DFT results

- gas-phase ligand exchange between MoO$_2$Br$_2$ and BCl$_3$ to form MoO$_2$BrCl and BBrCl$_2$: r2SCAN-D4//ωB97X-D3(BJ) (remark: not checked against measurements) relative enthalpy ΔH of the singlet TS in step 2 of 2 at 298 K (separated reactants as zero) 51.3 kJ/mol
- ZrO$_2$ (polar orthorhombic, No. 29) doped with Sc and Nb on 3.12% and 3.12% of the cation sites respectively, σ = 0, one Zr$_{30}$ScNbO$_{64}$ SQS supercell, coherent polarization reversal with polar/spacer layer exchange: DFT-PBEsol (remark: the same calculation in r2SCAN+rVV10 missed its lab check; another path to the same state is lower; real films switch at far lower fields) intrinsic coercive field from the maximum slope of the switching path, forward 14.9 MV/cm, backward intrinsic coercive field (maximum-slope estimate from the switching path) 15.6 MV/cm
- S-substituted monoclinic HfO$_2$(-111) (10.7 O/nm² replaced, initially bare surface), surface area of 1.31 nm² per cell: r2SCAN+rVV10 (remark: a rebuilt layer, which a real surface needn't reach) broken backbonds per supercell 4
- amorphous oxide of Ga and Zn in the atomic ratio 5:1, O atom (bonded to 2 Ga and 1 Zn; 2.63 Å from the defect) at an O vacancy holding one H (charge -1; as H on metal; the missing O was bonded to 3 Ga; nearest metals Ga at 1.6 Å, Ga at 1.8 Å, Ga at 2.1 Å, Ga at 3.4 Å and Ga at 3.4 Å): DFT-r2SCAN (remark: such values missed their lab check; a learned potential made the glass; metals trap two of the electrons, and in HSE06 such forms are almost never as stable as charge +1) ¹⁷O NMR quadrupolar coupling parameter C_Q 4.31 MHz, asymmetry parameter η of the electric field gradient tensor 0.16
- amorphous In-Ga-Zn oxide (In:Ga:Zn = 2:2:1), O atom (bonded to 1 In, 2 Ga and 1 Zn; 3.16 Å from the defect) at interstitial H (charge -1; as a hydroxyl; nearest metals Ga at 2.3 Å, In at 2.6 Å, In at 2.7 Å, Ga at 2.7 Å and In at 2.9 Å): DFT-r2SCAN (remark: not checked against measurements; a learned potential made the glass; the structure isn't a minimum in HSE06; metals trap two of the electrons, and in HSE06 such forms are almost never as stable as charge +1; without the cell's charged background, about 0.2 eV higher per unit of positive charge; with the core hole its sign may differ) initial-state O 1s core-level binding energy shift relative to the O average in the defect-free film 0.35 eV, initial-state O 1s core-level shift (CLS) from the same atom's binding energy in the pristine structure 0.14 eV
- otherwise H-covered Si(001)-2×1, with one C atom in the nearest like top site that isn't bonded to the site, reaction Cl* + H* → HCl(g) (recombinative desorption) at neighbouring atoms of two dimers in one row (Si-Cl and Si-H), 2.36 nm² cell: r2SCAN+rVV10 (remark: not checked against measurements) reaction energy to the separated products 3.13 eV, ΔE$_{rxn}$ (adsorbed products, before desorption) 2.93 eV, desorption energy of the gaseous product 0.20 eV
- amorphous In-Ga-Zn oxide (In:Ga:Zn = 5:1:6), O atom (bonded to 2 In, 1 Ga and 1 Zn; 3.31 Å from the defect) at an O vacancy (charge 0; the missing O was bonded to 1 In and 3 Zn; nearest metals In at 1.5 Å, Zn at 1.5 Å, Zn at 2.4 Å, Zn at 2.9 Å and In at 3.5 Å): DFT-r2SCAN (remark: such values missed their lab check; a learned potential made the glass; it may ionize in a larger cell) ¹⁷O NMR quadrupolar coupling parameter C_Q -1.39 MHz, asymmetry parameter η of the electric field gradient tensor 0.20
- isolated neutral H–Xe diatomic system, most stable electronic state found, E = 0 for the dissociated atoms: scalar-relativistic ωB97M-V (remark: not checked against measurements) interatomic potential at 2 Å 0.698 eV, interatomic potential at 2.2 Å 0.429 eV, interatomic potential at 2.4 Å 0.269 eV, interatomic potential at 2.6 Å 0.171 eV, interatomic potential at 2.8 Å 0.110 eV
- β-Si$_3$N$_4$(0001) surface with 6.0 NH$_2$ groups and 6.0 NH groups per nm², etch step (*N)2(*NH)Si(OH) + HF(g) → (*N)2SiF(OH)···*NH2 (HF adding across the Si-N back bond (to *NH)), simulation cell of 1.50 nm²: transition-state theory on HSE06-D3(BJ)//r2SCAN+rVV10 with a CCSD(T) cluster correction (remark: r2SCAN+rVV10 missed its lab check on barriers; a higher saddle may lie on the way) log₁₀ of the barrier-crossing rate (s⁻¹ per free site) from the gas phase at 25 °C and 1 Torr -12.9, log₁₀ of the barrier-crossing rate (s⁻¹ per free site) from the gas phase at 250 °C and 1 Torr -6.3, log₁₀ of the barrier-crossing rate (s⁻¹ per free site) from the gas phase at 600 °C and 1 Torr -2.8, decadic logarithm of the barrier-crossing rate constant in s⁻¹ from the adsorbed state at 25 °C -12.9, decadic logarithm of the barrier-crossing rate constant in s⁻¹ from the adsorbed state at 250 °C -2.2, decadic logarithm of the barrier-crossing rate constant in s⁻¹ from the adsorbed state at 600 °C 3.5
- theta-copper dialuminide, gallium substituting for aluminum: DFT-r2SCAN (remark: not checked against measurements) relaxation volume ΔV$_{rel}$ 0.6 Å³, dE_f/dε for biaxial strain in the (001) plane, tension positive -5 meV/%, strain coefficient of the formation energy for uniaxial stress along [100], tension positive -2 meV/%
- V_O with added Cl near the a-SiO$_2$/a-InGaZnO$_4$ interface, depth in a-InGaZnO$_4$ = 3.3 Å, relative to interface 1: DFT-r2SCAN (remark: one site in one model; includes a wider rearrangement of the stack; a lower structure may be missing; not checked against measurements) chlorine binding energy (positive when bound, relative to the free atom) for E$_F$ at the top of the valence band of amorphous InGaZnO$_4$ 0.38 eV, binding energy with respect to atomic Cl (positive = exothermic binding) at E$_F$ = E$_V$ + E$_g$/2 of amorphous InGaZnO$_4$ 1.14 eV, binding energy of Cl relative to a free Cl atom (positive if bound), Fermi level at the CBM of amorphous InGaZnO$_4$ 1.89 eV
- the gas-phase dissociation Co(SiH3)(CO)2⁺ (rearranged) → Co(CO)2⁺ + SiH3: ωB97M-V//ωB97X-D3(BJ) (remark: not checked against measurements) energy of dissociation at 0 K 1.62 eV
- zinc-blende GaP (F-43m), vacancy of Ga next to a vacancy of P, charge -1, spin 1/2, about Cs symmetry, nucleus: P with 4 Ga at 2.36 to 2.37 Å, 5.84 Å from the atom with the most spin, mean of 2 alike: r2SCAN on HSE06 geometries (remark: this charge is never the stable one) local spin population from Voronoi analysis 0.009 electrons
- cleavage of the MoF$_2$–NH$_2$ bond in gas-phase MoF$_2$(NH$_2$): CCSD(T)//ωB97X-D3(BJ) (remark: not checked against measurements) dissociation energy at 0 K 3.77 eV
- Ag$_5$Pb$_2$O$_6$ (#162), r²SCAN geometry: r2SCAN + spin-orbit coupling + Boltzmann transport with a constant mean free path (remark: the same calculation in r2SCAN missed its lab check) single-band carrier concentration at 295 K from the absolute value of the mean R$_H$ 0.694 ×10²² cm⁻³, Hall mobility μ$_H$ at 295 K per nanometer of mean free path 1.81 cm²/Vs
- Si dangling bond bonded to two O atoms and one Si atom near the interface between SiO$_2$ and Si(110), 1.4 Å into the amorphous SiO2 from interface 1, total charge 0, reaction: Si-H → bare Si + H in a nearby bond: r2SCAN + transition-state theory with a kT/h prefactor (remark: one path at one site in one model; the bonds that change differ from those named; a lower spin state wasn't relaxed; the same calculation in HSE06 missed its lab check) decadic logarithm of the forward rate constant in 1/s, corrected for zero-point energy, at 125 °C -25.1, decadic logarithm of the forward rate constant in 1/s, corrected for zero-point energy, at 400 °C -9.4, base-10 logarithm of the reverse rate constant (s⁻¹) including zero-point energy at 125 °C 6.7, base-10 logarithm of the reverse rate constant (s⁻¹) including zero-point energy at 400 °C 9.4
- dried amorphous SiO2, with strained, exposed Si and 1.4 free OH per nm², O atom (in C4H10O3P; bonded to P, and to Si of the surface) of reacted BuPO3H2 (split into C4H10O3P (on Si) and H (on O)), coverage 0.69 per nm²: r2SCAN ΔSCF on r2SCAN+rVV10 geometries (remark: not checked against measurements; one small patch, and a learned potential made the glass; the surface is metastable, as it has a lower form; other products may be lower) core-level O 1s binding-energy shift (relative to O bonded to P in gaseous BuPO3H2) 2.15 eV, initial-state part of the O 1s shift (relative to O bonded to P in gaseous BuPO3H2) 2.88 eV, final-state (screening) part of the O 1s shift (relative to O bonded to P in gaseous BuPO3H2) -0.73 eV
- gaseous HfCl(OEt), name: chloro(ethoxo)hafnium: r2SCAN-D4//ωB97X-D3(BJ) (remark: not checked against measurements; the spin-orbit correction may lower a closed shell slightly too much) vertical IE 7.20 eV, adiabatic ionisation potential (AIP) 6.51 eV, EA_vert 0.65 eV, EA_ad 0.77 eV
- polar orthorhombic Pca2_1 phase of HfO$_2$ with 12.5% of its cations replaced by La clustered on neighbouring sites and 3.12% of its O sites vacant for charge compensation, Hf$_{28}$La$_4$O$_{62}$ supercell, cell shape and volume relaxed to zero stress: DFT (LDA) (remark: the polar phase is strongly distorted) tr(ε^S)/3 (static, relative) 36.5, static dielectric constant along the long a axis at fixed strain 23.7, static dielectric constant along b at fixed strain 54.0, κ along the polar axis c (static, fixed strain) 31.8
- amorphous In-Ga-Zn oxide (In:Ga:Zn = 2:1:1), random O atom, defect-free: r2SCAN with a full core hole (remark: such values missed their lab check; a learned potential made the glass) O K-edge XAS onset energy averaged over 32 sites (at a cross section of 0.25 Mb, broadened by 1 eV, aligned to the experimental ZnO peak) 531.70 eV, minimum O K-edge absorption onset over 32 sites (cross-section threshold 0.25 Mb, 1 eV broadening, calibrated to the measured ZnO peak) 530.88 eV, oxygen K-edge X-ray absorption threshold, highest of 32 sites, taken where the cross section reaches 0.25 Mb with 1 eV broadening and calibration against the measured peak of ZnO 532.62 eV, standard deviation (1σ) of the O K-edge absorption onset over 32 sites 0.43 eV, mean E$_{onset}$ at the O K edge (4 sites bonded to 2 In + 1 Ga, threshold 0.25 Mb, broadening 1 eV, calibrated to expt. ZnO peak) 531.74 eV, arithmetic mean of the oxygen K-edge onsets of the 4 sites with bonds to 2 indium, 1 gallium and 1 zinc atoms (defined at 0.25 Mb, 1 eV spectral broadening, energy axis calibrated with the measured ZnO peak) 531.90 eV
- amorphous InGaZnO_x (In/Ga/Zn molar ratio 1/2/1), Ga atom (neighbours O at 1.79, 1.81 and 1.86 Å; nearest metal Ga at 2.78 Å; 1.91 Å from the defect) at an O vacancy (charge +1; the missing O was bonded to 2 Ga and 1 Zn; nearest metals Ga at 1.9 Å, Zn at 1.9 Å, Ga at 1.9 Å, Ga at 3.1 Å and Ga at 3.3 Å): LAK on r2SCAN geometries (remark: not checked against measurements; a learned potential made the glass; the structure isn't a minimum in HSE06; the isotropic part lacks core polarization; this form is never the stable one in HSE06) isotropic component of the ⁶⁹Ga hyperfine coupling tensor 494 MHz, ⁶⁹Ga principal hyperfine coupling (smallest in magnitude) 458 MHz, ⁶⁹Ga hyperfine principal value (intermediate in magnitude) 459 MHz, ⁶⁹Ga hyperfine coupling A$_{zz}$ (largest-magnitude principal value) 566 MHz
- polar orthorhombic (Pca21) ZrO$_2$ with Ni on 3.12% of the cation sites and compensating vacancies on 1.56% of the O sites, zero stress, one Zr$_{31}$NiO$_{63}$ SQS supercell, best unconstrained minimum-energy path found for switching 32 f.u.: DFT-r2SCAN (remark: not checked against measurements; its saddle is one of uniform reversal) ferroelectric switching barrier 31.9 meV per formula unit
- gaseous SiI(NMe2)3⁻, doublet, anion of: tris(dimethylamino)iodosilane: ωB97X-D3(BJ) (remark: the ion is at best metastable) Si–I distance 3.269 Å, length of the shortest bond between central Si and ligand N 1.755 Å, center-to-ligand d$_{max}$(Si–N) 1.761 Å, min ∠I-Si-N 89 degrees, widest angle at silicon between Si–I and Si–N bonds 142 degrees, smallest angle subtended at silicon by two bonded nitrogen atoms 101 degrees
- Ni$_2$Al$_3$ (#164), oxygen interstitial migration, in the (001) plane, along the fastest direction, H$_2$O and H$_2$ at 1 bar each, hypothetical dilute solid solution with no compound phases: r2SCAN + harmonic transition-state theory (remark: not checked against measurements; a lower path may have been missed; reaching this path from the most stable site may cost more; beyond the dilute limit, so only a formal value) base-10 logarithm of the permeability in atoms per meter per second at 100 °C 11.7, base-10 logarithm of the permeability in atoms per meter per second at 400 °C 15.3, base-10 logarithm of the permeability in atoms per meter per second at 800 °C 17.2
- wurtzite ZnO with 58.3% Mg on the cation sublattice, stress-free, one Mg$_{28}$Zn$_{20}$O$_{48}$ SQS, homogeneous ferroelectric reversal along the path through the layered-hexagonal nonpolar reference: HSE06 on r2SCAN+rVV10 geometries (remark: not checked against measurements) ferroelectric switching barrier 35.5 meV per formula unit
- elementary step Mo(C$_2$H$_5$)I$_3$* + H* → MoI$_3$* + C$_2$H$_6$* on Mo(110): harmonic transition-state theory on rev-vdW-DF2 (remark: this method missed its lab check on barriers; a bond is so stretched that an adsorbate may be little more than its pieces; further bonds break past the saddle) log10(k$_{rev}$/s⁻¹) at 300 °C, per site at unit coverages 6.6
- clean (100)-oriented TiN surface, C atom (bonded to H, N and 2 C; one of 2 alike) of intact adsorbed SiH3(NiPr2), coverage 0.86 × 10¹⁴ cm⁻²: r2SCAN on r2SCAN+rVV10 geometries net Bader charge of the carbon atom in the ground state 0.40 e, max–min spread in initial-state C 1s chemical shifts among like atoms 0.21 eV
- gas-phase reaction AsMe2(NEtMe) → AsMe2 + NEtMe: a collision-limit estimate on ωB97M(2)//PBE0-D3(BJ) (remark: not checked against measurements) common logarithm of an upper bound on the high-pressure-limit rate constant in s⁻¹ at 200 °C -7.2, common logarithm of an upper bound on the high-pressure-limit rate constant in s⁻¹ at 300 °C -2.5, common logarithm of an upper bound on the high-pressure-limit rate constant in s⁻¹ at 400 °C 0.8
- wurtzite AlN with Zr on 6.25% of the cation sites and compensating vacancies on 2.08% of the cation sites, (0001) film at +2% biaxial strain, one quasi-random Al44Zr3N48 cell: r2SCAN+rVV10 average Bader charge of Al 2.50 e, average Bader charge of Zr 2.33 e, average Bader charge of N -2.43 e
- tetragonal (P42/nmc) HfO2 with Ca on 3.12% of the cation sites and compensating vacancies on 1.56% of the O sites, clamped to the polar phase's (001) plane at -1% biaxial strain, in its own lowest orientation, one quasi-random Hf31CaO63 cell: DFT-r2SCAN (remark: the same calculation in r2SCAN+rVV10 missed its lab check; the tetragonal cell has distorted in this method) total energy relative to the ferroelectric orthorhombic (Pca2_1) film 56.0 meV per formula unit
- Pd_6 cluster supported on a WSe$_2$ monolayer, most stable horizontal arrangement: r2SCAN+rVV10 d$_{min}$(Pd-Pd) in the cluster 2.74 Å, d$_{min}$ to surface Se 2.39 Å, Q$_{Bader}$ of the cluster -0.08 e, Hirshfeld-partitioned net spin moment on the supported cluster 0.0 μB, cluster adhesion energy referenced to the unrelaxed gas-phase cluster in its supported shape (positive means bound) 6.46 eV
- reduced-density amorphous InGaZnO$_4$ (ρ = 5.53 g cm⁻³), O atom (bonded to 2 In and 2 Zn; 3.05 Å from the defect) at an O vacancy (charge 0; the missing O was bonded to 2 In and 1 Ga; nearest metals In at 1.5 Å, Ga at 1.7 Å, In at 2.5 Å, Zn at 3.2 Å and In at 3.5 Å): HSE06 on r2SCAN geometries (remark: such values missed their lab check; a learned potential made the glass) ¹⁷O NMR quadrupolar coupling parameter C_Q 2.74 MHz